- am-Ta₇₅Si₂₅, non-spin-polarized, neighbour cutoff = sum of covalent radii + 0.45 Å: r2SCAN meta-GGA (remark: a learned potential made the glass) mean Si-Si bond length 2.47 angstrom, mean d(Si-Ta) 2.70 angstrom, mean Ta-Ta bond length 3.13 angstrom